Relaxed structures from a DFT study of W substituting for Al at the coincidence interface of Al3Sc(111) with N-terminated wurtzite AlN(000-1)

They can include metastable forms and reference structures, such as a clean host or a free molecule. Learned potentials proposed many of the starting structures, and made any amorphous part.

A slab (Al132N52Sc27W, net moment 6.4 μB), relaxed in r2SCAN with the first 42 atoms held:
212
Lattice="11.5584 0 0 -5.7792 10.0099 0 0 0 37.7" pbc="T T F"
N 8.093 0.797 13.529
N -0.288 1.554 13.53
Al 9.463 2.091 13.466
N 9.018 3.924 13.533
N 5.02 0.044 13.587
N 2.839 2.342 13.647
N 5.932 3.157 13.574
N 0.586 4.606 13.583
N 3.678 5.422 13.57
N 6.767 6.238 13.65
N -1.651 6.96 13.588
N 1.432 7.695 13.643
N 4.521 8.515 13.576
N -3.883 9.276 13.588
Al 3.24 0.523 14.183
Al 6.345 1.363 14.18
Al 1.031 2.829 14.208
Al 4.173 3.673 14.19
Al 7.252 4.425 14.202
Al -1.172 5.153 14.186
Al 1.919 5.875 14.188
Al 4.947 6.727 14.184
Al -3.413 7.491 14.183
Al -0.34 8.261 14.179
Al 2.761 9.023 14.195
Al 5.872 9.765 14.184
Al -2.12 7.066 16.731
Al -3.563 9.593 16.725
Al -0.656 9.577 16.728
Al 6.552 2.018 16.8
Al 0.74 2.106 16.828
Sc 3.612 2.074 16.824
Al 5.075 4.538 16.765
Al 7.989 4.525 16.83
Al -0.712 4.599 16.801
Al 2.209 4.629 16.763
Sc 6.587 7.032 16.822
Sc 0.801 7.121 16.827
Al 3.72 7.064 16.758
Al 2.271 9.589 16.826
Al 5.16 9.605 16.795
Sc 9.444 2.069 16.915
N 3.24 0.551 6.542
N 4.124 3.631 6.534
N 1.892 5.927 6.54
N 5.008 6.716 6.501
N -3.432 7.481 6.542
N -0.328 8.248 6.52
N 6.351 1.312 6.554
N 0.998 2.846 6.589
N 7.237 4.399 6.554
N -1.213 5.17 6.566
N 2.786 9.017 6.56
N 5.895 9.795 6.617
Al 5.07 0.015 6.835
N 9.461 2.089 6.814
Al 0.519 4.604 6.85
Al -1.601 6.952 6.843
Al 4.616 8.488 6.845
Al 8.088 0.833 6.874
Al -0.296 1.562 6.86
Al 2.733 2.363 6.864
Al 5.918 3.053 6.858
Al 9.06 3.909 6.876
Al 3.721 5.473 6.853
Al 6.729 6.217 6.851
Al 1.394 7.744 6.859
Al -3.928 9.295 6.878
N 4.982 0.037 8.81
Al 9.452 2.083 8.833
N 2.843 2.329 8.799
N 5.895 3.166 8.797
N 0.59 4.684 8.816
N 3.657 5.402 8.8
N 6.806 6.215 8.793
N -1.682 6.985 8.814
N 1.465 7.715 8.797
N 4.523 8.494 8.817
N -3.842 9.263 8.815
N 8.104 0.756 8.889
N 8.976 3.917 8.889
N -0.307 1.581 8.965
Al 6.319 1.326 9.183
Al 1.042 2.874 9.186
Al -1.202 5.192 9.195
Al 5.001 6.709 9.204
Al -0.334 8.254 9.205
Al 5.894 9.766 9.171
Al 3.244 0.541 9.296
Al 4.126 3.629 9.287
Al 7.218 4.434 9.29
Al 1.899 5.936 9.291
Al -3.424 7.479 9.296
Al 2.779 8.988 9.296
N 6.309 1.343 11.149
N 3.227 0.55 11.218
N 1.07 2.87 11.162
N 4.128 3.632 11.204
N 7.208 4.442 11.203
N -1.181 5.19 11.159
N 1.904 5.939 11.21
N 5.007 6.704 11.169
N -3.436 7.474 11.219
N -0.317 8.253 11.18
N 2.762 8.981 11.209
N 5.909 9.738 11.151
Al 8.073 0.78 11.544
Al -0.273 1.557 11.461
N 9.449 2.096 11.456
Al 5.015 0.04 11.64
Al 9.009 3.947 11.551
Al 0.578 4.636 11.643
Al -1.644 6.965 11.643
Al 4.556 8.501 11.638
Al 2.809 2.349 11.678
Al 5.908 3.131 11.657
Al 3.682 5.429 11.652
Al 6.768 6.224 11.681
Al 1.436 7.714 11.678
Al -3.891 9.273 11.656
Sc 0.805 0.429 19.222
Al 3.676 0.388 19.167
Sc 6.567 0.368 19.221
Al 9.47 0.382 19.204
Al -0.661 2.933 19.207
Al 2.206 2.934 19.171
Al 5.119 2.895 19.15
Al 7.976 2.897 19.205
Sc -2.148 5.419 19.223
Al 0.766 5.409 19.153
Sc 3.669 5.41 19.225
Al 6.543 5.382 19.172
Al -3.547 7.926 19.169
Al -0.681 7.911 19.168
Al 2.253 7.909 19.173
Al 5.12 7.923 19.152
Al 5.115 1.232 21.549
Sc -2.106 8.744 21.546
Al -0.654 1.238 21.569
Al 2.226 1.241 21.555
Al 8.003 1.231 21.569
Al 3.666 3.746 21.556
Sc 6.547 3.734 21.554
Al -2.115 3.751 21.573
Sc 0.783 3.755 21.558
Al -3.559 6.241 21.562
Al -0.671 6.246 21.553
Al 2.231 6.243 21.559
Al 5.117 6.24 21.562
Al -4.993 8.746 21.557
Al 0.784 8.74 21.554
Sc 3.674 8.736 21.559
Al 0.779 2.062 23.914
Sc 3.669 2.074 23.91
Al 6.564 2.082 23.931
Sc 9.451 2.074 23.939
Al -0.664 4.577 23.936
Al 2.223 4.58 23.936
Al 5.115 4.578 23.917
Al 8.001 4.572 23.926
Al -2.11 7.073 23.919
Sc 0.784 7.076 23.918
Al 3.674 7.075 23.931
Sc 6.562 7.073 23.936
Al -3.558 9.576 23.901
Al -0.656 9.582 23.916
Al 2.228 9.578 23.936
Al 5.126 9.582 23.916
Al 3.664 0.376 26.237
Sc 0.784 0.395 26.273
Sc 6.57 0.415 26.278
Al 9.459 0.403 26.306
Al -0.678 2.902 26.306
Al 2.24 2.876 26.275
Al 5.131 2.933 26.27
Al 8.005 2.922 26.319
Sc -2.102 5.409 26.288
Sc 3.687 5.406 26.295
Al 6.573 5.386 26.318
Al -3.536 7.907 26.296
Al -0.67 7.916 26.257
Al 2.233 7.857 26.347
Al 5.133 7.919 26.296
Al 0.825 5.476 26.371
Al 4.96 1.342 28.457
Al 0.826 8.568 28.478
Sc 0.782 3.702 28.594
Al -0.555 6.274 28.636
Al 2.205 1.21 28.671
Al 8.177 1.36 28.673
Al 3.632 3.799 28.682
Al -3.531 6.206 28.669
Al 5.086 6.238 28.675
Al -4.971 8.739 28.672
Sc -2.049 8.779 28.675
Sc 3.665 8.765 28.677
Al -0.652 1.225 28.786
Sc 6.555 3.701 28.765
Al -2.081 3.769 28.806
W 2.248 6.225 28.755
Al 6.393 0.373 30.41
Sc 3.833 1.962 30.946
Al -2.121 6.815 30.921
Al 3.767 7.024 30.941
Al 0.891 2.021 31.012
Al -0.392 4.732 30.999
Sc 6.629 6.994 31.017
Sc 0.837 7.325 30.971
Al 5.282 9.561 30.999
Al 2.248 4.588 31.07
Al 4.912 4.647 31.061
Al -3.62 9.573 31.093

A slab (Al132N52Sc27W, net moment 6.4 μB), relaxed in r2SCAN with the first 42 atoms held:
212
Lattice="11.5584 0 0 -5.7792 10.0099 0 0 0 37.7" pbc="T T F"
N 8.093 0.797 13.529
N -0.288 1.554 13.53
Al 9.463 2.091 13.466
N 9.018 3.924 13.533
N 5.02 0.044 13.587
N 2.839 2.342 13.647
N 5.932 3.157 13.574
N 0.586 4.606 13.583
N 3.678 5.422 13.57
N 6.767 6.238 13.65
N -1.651 6.96 13.588
N 1.432 7.695 13.643
N 4.521 8.515 13.576
N -3.883 9.276 13.588
Al 3.24 0.523 14.183
Al 6.345 1.363 14.18
Al 1.031 2.829 14.208
Al 4.173 3.673 14.19
Al 7.252 4.425 14.202
Al -1.172 5.153 14.186
Al 1.919 5.875 14.188
Al 4.947 6.727 14.184
Al -3.413 7.491 14.183
Al -0.34 8.261 14.179
Al 2.761 9.023 14.195
Al 5.872 9.765 14.184
Al -2.12 7.066 16.731
Al -3.563 9.593 16.725
Al -0.656 9.577 16.728
Al 6.552 2.018 16.8
Al 0.74 2.106 16.828
Sc 3.612 2.074 16.824
Al 5.075 4.538 16.765
Al 7.989 4.525 16.83
Al -0.712 4.599 16.801
Al 2.209 4.629 16.763
Sc 6.587 7.032 16.822
Sc 0.801 7.121 16.827
Al 3.72 7.064 16.758
Al 2.271 9.589 16.826
Al 5.16 9.605 16.795
Sc 9.444 2.069 16.915
N 3.24 0.55 6.542
N 4.124 3.631 6.534
N 1.892 5.927 6.54
N 5.008 6.716 6.501
N -3.432 7.481 6.542
N -0.328 8.248 6.52
N 6.352 1.312 6.553
N 0.998 2.846 6.59
N 7.237 4.399 6.554
N -1.213 5.17 6.566
N 2.786 9.017 6.559
N 5.895 9.795 6.614
Al 5.07 0.016 6.836
N 9.462 2.09 6.814
Al 0.519 4.604 6.849
Al -1.601 6.952 6.843
Al 4.616 8.488 6.845
Al 8.088 0.833 6.873
Al -0.296 1.562 6.859
Al 2.733 2.362 6.863
Al 5.918 3.053 6.857
Al 9.06 3.909 6.875
Al 3.721 5.473 6.853
Al 6.729 6.217 6.851
Al 1.394 7.744 6.859
Al -3.928 9.295 6.877
N 4.982 0.037 8.81
Al 9.453 2.083 8.833
N 2.843 2.329 8.798
N 5.896 3.166 8.797
N 0.591 4.684 8.816
N 3.657 5.402 8.799
N 6.806 6.215 8.793
N -1.681 6.985 8.814
N 1.465 7.715 8.797
N 4.524 8.494 8.816
N -3.842 9.263 8.815
N 8.104 0.757 8.889
N 8.976 3.917 8.888
N -0.307 1.581 8.965
Al 6.319 1.326 9.183
Al 1.042 2.874 9.185
Al -1.202 5.192 9.195
Al 5.001 6.709 9.203
Al -0.334 8.254 9.205
Al 5.894 9.766 9.172
Al 3.244 0.541 9.296
Al 4.126 3.629 9.287
Al 7.219 4.434 9.29
Al 1.899 5.936 9.291
Al -3.424 7.479 9.295
Al 2.779 8.988 9.296
N 6.309 1.343 11.149
N 3.227 0.55 11.217
N 1.07 2.87 11.162
N 4.128 3.632 11.203
N 7.208 4.443 11.202
N -1.181 5.19 11.159
N 1.904 5.939 11.21
N 5.007 6.704 11.169
N -3.436 7.475 11.218
N -0.317 8.253 11.18
N 2.763 8.981 11.209
N 5.909 9.738 11.151
Al 8.073 0.78 11.544
Al -0.273 1.557 11.46
N 9.449 2.096 11.456
Al 5.015 0.04 11.64
Al 9.009 3.947 11.551
Al 0.578 4.636 11.643
Al -1.644 6.965 11.643
Al 4.556 8.501 11.639
Al 2.809 2.349 11.678
Al 5.908 3.13 11.656
Al 3.682 5.429 11.652
Al 6.768 6.224 11.681
Al 1.436 7.714 11.678
Al -3.891 9.273 11.657
Sc 0.805 0.43 19.221
Al 3.676 0.389 19.167
Sc 6.568 0.367 19.221
Al 9.472 0.383 19.206
Al -0.661 2.932 19.206
Al 2.208 2.933 19.171
Al 5.12 2.896 19.152
Al 7.975 2.898 19.208
Sc -2.147 5.418 19.223
Al 0.765 5.41 19.15
Sc 3.671 5.41 19.226
Al 6.545 5.384 19.175
Al -3.549 7.924 19.17
Al -0.683 7.911 19.166
Al 2.257 7.91 19.171
Al 5.123 7.923 19.154
Sc 0.784 3.753 21.545
Sc -2.106 8.745 21.546
Al -0.654 1.238 21.573
Al 2.223 1.241 21.558
Al 5.112 1.234 21.55
Al 8.004 1.231 21.571
Al -2.115 3.748 21.575
Al 3.667 3.744 21.557
Sc 6.547 3.736 21.564
Al -3.56 6.241 21.562
Al -0.673 6.242 21.554
Al 2.234 6.242 21.558
Al 5.12 6.242 21.564
Al -4.993 8.748 21.558
Al 0.786 8.738 21.553
Sc 3.679 8.737 21.561
Al 0.778 2.073 23.921
Sc 3.668 2.076 23.913
Al 6.563 2.074 23.931
Sc 9.451 2.071 23.946
Al -0.66 4.568 23.929
Al 2.226 4.575 23.916
Al 5.122 4.581 23.937
Al 8.001 4.576 23.936
Al -2.111 7.07 23.91
Sc 0.787 7.075 23.908
Al 3.687 7.077 23.933
Sc 6.566 7.077 23.941
Al -3.558 9.577 23.906
Al -0.659 9.584 23.907
Al 2.226 9.585 23.926
Al 5.122 9.575 23.93
Al 3.662 0.379 26.235
Al -0.678 7.917 26.234
Sc 0.782 0.394 26.277
Sc 6.563 0.418 26.261
Al 9.464 0.397 26.319
Al -0.683 2.89 26.32
Al 2.222 2.884 26.3
Al 5.122 2.929 26.278
Al 7.99 2.931 26.333
Sc -2.102 5.403 26.277
Al 0.777 5.414 26.285
Sc 3.654 5.4 26.284
Al -3.544 7.903 26.301
Al 2.236 7.912 26.263
Al 6.534 5.424 26.411
Al 5.142 7.854 26.401
Al 4.954 1.325 28.467
Al 0.781 8.608 28.459
Sc 0.767 3.719 28.611
Al 7.922 6.229 28.642
Al -0.661 6.253 28.617
Sc -2.041 8.781 28.648
Al 2.174 1.186 28.678
Al 8.145 1.337 28.667
Al 3.671 3.815 28.692
Al 2.295 6.219 28.696
W 5.106 6.216 28.677
Al 6.536 8.635 28.656
Sc 3.621 8.749 28.7
Al -0.666 1.204 28.811
Al -2.091 3.749 28.791
Sc 6.528 3.694 28.825
Al 6.377 0.333 30.434
Al -2.174 6.875 30.902
Al 3.634 6.977 30.936
Sc 0.728 7.282 30.942
Sc 3.781 1.939 30.951
Al 0.867 1.986 31.033
Al 4.829 4.599 30.989
Al -0.547 4.718 30.975
Sc 6.52 6.921 31
Al -3.653 9.491 31.036
Al 5.24 9.528 30.992
Al 2.146 4.541 31.139

A slab (Al132N52Sc27W, net moment 6.4 μB), relaxed in r2SCAN with the first 42 atoms held:
212
Lattice="11.5584 0 0 -5.7792 10.0099 0 0 0 37.7" pbc="T T F"
N 8.093 0.797 13.529
N -0.288 1.554 13.53
Al 9.463 2.091 13.466
N 9.018 3.924 13.533
N 5.02 0.044 13.587
N 2.839 2.342 13.647
N 5.932 3.157 13.574
N 0.586 4.606 13.583
N 3.678 5.422 13.57
N 6.767 6.238 13.65
N -1.651 6.96 13.588
N 1.432 7.695 13.643
N 4.521 8.515 13.576
N -3.883 9.276 13.588
Al 3.24 0.523 14.183
Al 6.345 1.363 14.18
Al 1.031 2.829 14.208
Al 4.173 3.673 14.19
Al 7.252 4.425 14.202
Al -1.172 5.153 14.186
Al 1.919 5.875 14.188
Al 4.947 6.727 14.184
Al -3.413 7.491 14.183
Al -0.34 8.261 14.179
Al 2.761 9.023 14.195
Al 5.872 9.765 14.184
Al -2.12 7.066 16.731
Al -3.563 9.593 16.725
Al -0.656 9.577 16.728
Al 6.552 2.018 16.8
Al 0.74 2.106 16.828
Sc 3.612 2.074 16.824
Al 5.075 4.538 16.765
Al 7.989 4.525 16.83
Al -0.712 4.599 16.801
Al 2.209 4.629 16.763
Sc 6.587 7.032 16.822
Sc 0.801 7.121 16.827
Al 3.72 7.064 16.758
Al 2.271 9.589 16.826
Al 5.16 9.605 16.795
Sc 9.444 2.069 16.915
N 3.239 0.551 6.541
N 4.124 3.631 6.533
N 1.892 5.927 6.539
N 5.008 6.716 6.5
N -3.433 7.481 6.542
N -0.328 8.249 6.52
N 6.35 1.312 6.551
N 0.998 2.846 6.587
N 7.237 4.399 6.552
N -1.214 5.171 6.564
N 2.786 9.017 6.558
N 5.895 9.795 6.613
Al 5.069 0.016 6.835
N 9.461 2.089 6.811
Al 0.519 4.604 6.848
Al -1.601 6.952 6.842
Al 4.616 8.488 6.843
Al 8.087 0.833 6.871
Al -0.296 1.562 6.856
Al 2.733 2.363 6.862
Al 5.917 3.054 6.856
Al 9.06 3.909 6.872
Al 3.721 5.473 6.852
Al 6.728 6.217 6.851
Al 1.393 7.745 6.858
Al -3.929 9.295 6.877
N 4.981 0.037 8.81
Al 9.452 2.083 8.83
N 2.842 2.329 8.797
N 5.895 3.166 8.796
N 0.59 4.684 8.815
N 3.657 5.402 8.799
N 6.806 6.215 8.793
N -1.682 6.985 8.814
N 1.465 7.715 8.796
N 4.523 8.494 8.815
N -3.843 9.263 8.814
N 8.103 0.757 8.886
N 8.976 3.917 8.886
N -0.308 1.581 8.962
Al 6.319 1.326 9.183
Al 1.041 2.874 9.185
Al -1.202 5.192 9.194
Al 5 6.709 9.203
Al -0.334 8.254 9.205
Al 5.893 9.767 9.172
Al 3.244 0.542 9.295
Al 4.125 3.63 9.287
Al 7.219 4.434 9.289
Al 1.899 5.936 9.291
Al -3.425 7.479 9.295
Al 2.779 8.988 9.295
N 6.309 1.343 11.148
N 3.227 0.55 11.217
N 1.07 2.87 11.162
N 4.128 3.632 11.203
N 7.208 4.443 11.202
N -1.182 5.19 11.158
N 1.904 5.939 11.209
N 5.007 6.704 11.169
N -3.436 7.474 11.218
N -0.318 8.253 11.179
N 2.762 8.981 11.209
N 5.908 9.738 11.151
Al 8.073 0.779 11.545
Al -0.273 1.557 11.462
N 9.448 2.096 11.457
Al 5.014 0.041 11.64
Al 9.009 3.948 11.552
Al 0.577 4.636 11.643
Al -1.644 6.965 11.642
Al 4.556 8.501 11.639
Al 2.809 2.349 11.678
Al 5.908 3.131 11.656
Al 3.682 5.429 11.652
Al 6.768 6.224 11.681
Al 1.435 7.714 11.678
Al -3.891 9.273 11.656
Sc 0.806 0.429 19.221
Al 3.675 0.387 19.171
Sc 6.567 0.366 19.22
Al 9.472 0.384 19.203
Al -0.663 2.929 19.205
Al 2.207 2.932 19.172
Al 5.119 2.894 19.155
Al 7.975 2.896 19.206
Sc -2.147 5.418 19.225
Al 0.767 5.409 19.151
Sc 3.669 5.408 19.22
Al 6.543 5.383 19.175
Al -3.549 7.925 19.172
Al -0.685 7.912 19.168
Al 2.256 7.909 19.17
Al 5.122 7.922 19.15
Sc 0.78 3.753 21.546
Al -0.652 1.237 21.57
Al 2.226 1.241 21.563
Al 5.115 1.231 21.559
Al 8.005 1.233 21.567
Al -2.115 3.745 21.571
Al 3.667 3.742 21.56
Sc 6.55 3.733 21.564
Al -3.564 6.243 21.561
Al -0.67 6.245 21.552
Al 2.237 6.239 21.553
Al 5.117 6.239 21.557
Al -4.994 8.749 21.558
Sc -2.108 8.743 21.561
Al 0.784 8.74 21.552
Sc 3.675 8.741 21.552
Al 0.781 2.07 23.922
Sc 3.673 2.067 23.933
Al 6.562 2.073 23.94
Sc 9.45 2.078 23.943
Al -0.655 4.567 23.92
Al 2.233 4.571 23.911
Al 5.117 4.578 23.924
Al 7.993 4.576 23.935
Al -2.118 7.082 23.928
Sc 0.784 7.075 23.903
Al 3.679 7.068 23.906
Sc 6.558 7.074 23.935
Al -3.558 9.573 23.924
Al -0.656 9.584 23.925
Al 2.228 9.583 23.925
Al 5.122 9.582 23.917
Sc -2.083 5.395 26.247
Al 2.248 7.906 26.25
Al 3.659 0.346 26.289
Sc 0.775 0.4 26.279
Sc 6.581 0.414 26.276
Al 9.466 0.411 26.307
Al -0.67 2.891 26.334
Al 2.251 2.883 26.297
Al 5.147 2.939 26.301
Al 0.808 5.402 26.271
Sc 3.677 5.405 26.27
Al -0.67 7.91 26.268
Al 5.127 7.907 26.297
Al 8.013 2.923 26.35
Al 6.597 5.426 26.397
Al -3.554 7.859 26.392
Al 5 1.286 28.494
Al 0.798 8.583 28.478
Sc 0.853 3.718 28.598
W -3.539 6.191 28.618
Al -0.631 6.212 28.576
Al -4.936 8.633 28.637
Sc 3.642 8.756 28.637
Al 2.194 1.171 28.707
Al 8.189 1.347 28.68
Al 3.7 3.792 28.706
Al 2.304 6.216 28.664
Al 5.205 6.235 28.659
Al -0.651 1.234 28.784
Sc 6.563 3.704 28.841
Al -2.084 3.852 28.833
Sc -2.043 8.709 28.839
Al 6.463 0.301 30.456
Al -2.075 6.237 30.742
Sc 0.81 7.16 30.926
Al 5.251 9.509 30.901
Al 0.86 2.007 31.049
Sc 3.851 1.978 30.963
Al 3.751 7.028 30.988
Sc 6.682 6.965 30.95
Al 2.327 4.605 31.124
Al 4.955 4.642 31.147
Al -0.272 4.451 31.152
Al -3.696 9.652 31.159

A slab (Al132N52Sc27W, net moment 6.4 μB), relaxed in r2SCAN with the first 42 atoms held:
212
Lattice="11.5584 0 0 -5.7792 10.0099 0 0 0 37.7" pbc="T T F"
N 8.093 0.797 13.529
N -0.288 1.554 13.53
Al 9.463 2.091 13.466
N 9.018 3.924 13.533
N 5.02 0.044 13.587
N 2.839 2.342 13.647
N 5.932 3.157 13.574
N 0.586 4.606 13.583
N 3.678 5.422 13.57
N 6.767 6.238 13.65
N -1.651 6.96 13.588
N 1.432 7.695 13.643
N 4.521 8.515 13.576
N -3.883 9.276 13.588
Al 3.24 0.523 14.183
Al 6.345 1.363 14.18
Al 1.031 2.829 14.208
Al 4.173 3.673 14.19
Al 7.252 4.425 14.202
Al -1.172 5.153 14.186
Al 1.919 5.875 14.188
Al 4.947 6.727 14.184
Al -3.413 7.491 14.183
Al -0.34 8.261 14.179
Al 2.761 9.023 14.195
Al 5.872 9.765 14.184
Al -2.12 7.066 16.731
Al -3.563 9.593 16.725
Al -0.656 9.577 16.728
Al 6.552 2.018 16.8
Al 0.74 2.106 16.828
Sc 3.612 2.074 16.824
Al 5.075 4.538 16.765
Al 7.989 4.525 16.83
Al -0.712 4.599 16.801
Al 2.209 4.629 16.763
Sc 6.587 7.032 16.822
Sc 0.801 7.121 16.827
Al 3.72 7.064 16.758
Al 2.271 9.589 16.826
Al 5.16 9.605 16.795
Sc 9.444 2.069 16.915
N 3.24 0.551 6.541
N 4.124 3.631 6.534
N 1.892 5.927 6.54
N 5.008 6.716 6.501
N -3.432 7.481 6.542
N -0.328 8.248 6.52
N 6.351 1.312 6.553
N 0.998 2.846 6.587
N 7.237 4.399 6.554
N -1.214 5.17 6.566
N 2.786 9.017 6.559
N 5.895 9.795 6.612
Al 5.07 0.016 6.835
N 9.461 2.09 6.813
Al 0.519 4.604 6.849
Al -1.601 6.952 6.842
Al 4.616 8.488 6.844
Al 8.087 0.833 6.873
Al -0.296 1.562 6.858
Al 2.733 2.363 6.863
Al 5.918 3.053 6.857
Al 9.06 3.909 6.875
Al 3.72 5.473 6.853
Al 6.728 6.217 6.851
Al 1.394 7.744 6.859
Al -3.929 9.295 6.877
N 4.981 0.037 8.81
Al 9.453 2.083 8.832
N 2.842 2.329 8.798
N 5.895 3.166 8.797
N 0.591 4.683 8.815
N 3.657 5.402 8.799
N 6.806 6.215 8.793
N -1.682 6.985 8.814
N 1.465 7.715 8.797
N 4.524 8.494 8.816
N -3.843 9.263 8.814
N 8.104 0.757 8.888
N 8.976 3.916 8.888
N -0.307 1.581 8.963
Al 6.319 1.326 9.183
Al 1.042 2.874 9.187
Al -1.202 5.192 9.194
Al 5 6.709 9.203
Al -0.334 8.254 9.205
Al 5.893 9.767 9.174
Al 3.244 0.541 9.295
Al 4.125 3.63 9.287
Al 7.218 4.434 9.289
Al 1.899 5.936 9.291
Al -3.424 7.479 9.295
Al 2.779 8.988 9.295
N 6.309 1.343 11.148
N 3.227 0.55 11.217
N 1.07 2.87 11.162
N 4.128 3.632 11.203
N 7.208 4.442 11.202
N -1.181 5.19 11.159
N 1.904 5.939 11.209
N 5.007 6.704 11.169
N -3.436 7.475 11.218
N -0.317 8.253 11.179
N 2.763 8.981 11.209
N 5.908 9.738 11.151
Al 8.073 0.78 11.544
Al -0.273 1.557 11.463
N 9.449 2.096 11.456
Al 5.014 0.041 11.64
Al 9.009 3.947 11.55
Al 0.578 4.636 11.643
Al -1.644 6.965 11.642
Al 4.556 8.501 11.639
Al 2.809 2.349 11.679
Al 5.908 3.131 11.657
Al 3.682 5.429 11.652
Al 6.768 6.224 11.681
Al 1.436 7.714 11.678
Al -3.891 9.273 11.657
Al 5.12 7.923 19.149
Sc 0.806 0.428 19.221
Al 3.675 0.389 19.17
Sc 6.566 0.367 19.221
Al 9.47 0.386 19.203
Al -0.663 2.929 19.207
Al 2.206 2.933 19.172
Al 5.12 2.894 19.154
Al 7.977 2.895 19.207
Sc -2.148 5.417 19.225
Al 0.767 5.408 19.152
Sc 3.67 5.409 19.222
Al 6.542 5.381 19.174
Al -3.548 7.925 19.172
Al -0.683 7.912 19.167
Al 2.256 7.91 19.169
Al -0.669 6.243 21.549
Al -0.654 1.236 21.571
Al 2.225 1.241 21.561
Al 5.115 1.232 21.56
Al 8.005 1.232 21.57
Al -2.115 3.742 21.57
Al 3.668 3.742 21.557
Sc 6.552 3.73 21.564
Sc 0.779 3.751 21.554
Al -3.565 6.242 21.559
Al 2.235 6.242 21.552
Al 5.116 6.24 21.559
Sc -2.106 8.744 21.553
Al 0.784 8.743 21.551
Sc 3.676 8.742 21.554
Al -4.994 8.75 21.558
Al 0.778 2.068 23.928
Sc 3.674 2.071 23.925
Sc 9.45 2.075 23.945
Al -0.658 4.562 23.931
Al 2.243 4.581 23.905
Al 5.107 4.583 23.912
Al 7.99 4.562 23.937
Al -2.115 7.078 23.912
Sc 0.785 7.081 23.894
Al 3.679 7.077 23.908
Sc 6.56 7.078 23.93
Al -3.559 9.579 23.915
Al -0.661 9.585 23.926
Al 2.228 9.588 23.939
Al 5.115 9.584 23.93
Al 6.566 2.078 23.954
Sc -2.106 5.409 26.245
Al 0.808 5.429 26.231
Sc 0.773 0.402 26.29
Al 3.659 0.374 26.28
Sc 6.575 0.415 26.304
Al 9.457 0.423 26.331
Al 2.24 2.887 26.275
Al 5.152 2.932 26.297
Sc 3.668 5.41 26.281
Al 6.541 5.383 26.281
Al -3.543 7.922 26.312
Al -0.681 7.916 26.262
Al 2.244 7.918 26.256
Al 5.114 7.916 26.305
Al -0.745 2.9 26.406
Al 8.057 2.937 26.442
Al 4.962 1.312 28.488
Al -0.613 6.207 28.524
Al 7.955 6.195 28.537
Al 0.771 8.569 28.469
Sc 0.832 3.743 28.555
Al 2.174 1.196 28.706
Al 8.248 1.472 28.738
Al 3.677 3.785 28.7
Al 2.243 6.243 28.666
Al 5.081 6.225 28.683
Al -4.992 8.754 28.667
Sc 3.626 8.767 28.666
Al -0.708 1.341 28.818
W -2.028 3.899 28.763
Sc -2.067 8.747 28.811
Sc 6.54 3.724 28.852
Al 6.446 0.312 30.403
Al -2.149 6.148 30.692
Sc 0.689 7.152 30.911
Al 5.226 9.54 30.948
Sc 3.816 1.968 30.963
Al -0.488 4.293 31.015
Al 3.665 7.041 31.033
Sc 6.599 6.992 30.961
Al 0.861 1.984 31.091
Al 2.214 4.585 31.09
Al 4.886 4.665 31.149
Al -3.696 9.625 31.138
